Computed values

| Compound | Symmetry | System | Theory | Remark | ΔEf [eV] |
|---|---|---|---|---|---|
| Ga2AlPAs2 | C2, #5 | neutral gallium interstitial, 48 atoms per supercell, pure elements as reference | PBEsol+D3 | doubtful: it includes the strain energy of another functional's geometry | 2.76 |
| Sc4In3AlN8 | Pm | neutral Al-on-In antisite (site 2 of 3), 32-atom cell, from the pure elements | hybrid DFT (HSE06) | doubtful: it includes the strain energy of another functional's geometry | -2.30 |
| Mn5B3 | Fmmm | neutral B vacancy (9-fold site), 32-atom cell, Mn-rich | MACE-MPA-0 (machine-learned potential) | - | 0.67 |
| MgIn12Sn3 intermetallic | P4/mmm, #123 | neutral magnesium-on-indium antisite (site 4 of 5), 32 atoms per supercell, pure elements as reference | PET-OMat-S (machine-learned potential) | doubtful: it relaxed to a cell whose proportions differ from the given one's by over 8% | -0.16 |
| HfZrN2O | I4mm, #107 | neutral nitrogen-site vacancy, 25 atoms per supercell, pure elements as reference | hybrid DFT (HSE06) | doubtful: it includes the strain energy of another functional's geometry | 4.31 |
| Mg2SeI2 | - | neutral magnesium-site vacancy in a sheet, 35 atoms per supercell, pure elements as reference | DFT (r2SCAN) | - | 5.06 |
| La5Ir2O12 | C2/m | neutral La vacancy (site 3 of 3), 38-atom cell, from the pure elements | hybrid DFT (HSE06) | doubtful: it includes the strain energy of another functional's geometry | 11.93 |
| Sr2PdAg intermetallic | P21/m, #11 | neutral silver-site vacancy, 32 atoms per supercell, pure elements as reference | DFT (PBEsol) | - | 0.57 |
| tantalum molybdenum silicide TaMo4Si3 | C2/c, #15 | neutral tantalum-site vacancy, 32 atoms per supercell, pure elements as reference | mBEEF | doubtful: it includes the strain energy of another functional's geometry | 1.83 |
| Zr4V2C3N3 | P3m1, #156 | neutral carbon-site vacancy (site 2 of 3), 36 atoms per supercell, pure elements as reference | AM05 | doubtful: it includes the strain energy of another functional's geometry | 1.28 |
| OsGa2 intermetallic | Fddd, #70 | neutral gallium-on-osmium antisite, supercell size: 36 atoms, chemical potential limit: Ga-rich | DFT (r2SCAN) | - | 2.89 |
| vacancy-ordered double perovskite Rb2HfCl6 | Fm-3m | neutral H interstitial, 36-atom cell, from the pure elements | MACE-MPA-0 (machine-learned potential) | - | 1.56 |